{"formula": "the gas-phase dissociation Mn(SiH3)(CO)4 → Mn(SiH3)(CO)3 + CO", "xc": "B2GP-PLYP-D3(BJ)//ωB97X-D3(BJ)", "remark": "not checked against measurements; the double hybrid and the other functionals disagree; a ground state's spin is unsure; spin-contaminated", "0 K bond dissociation energy [eV]": 2.65}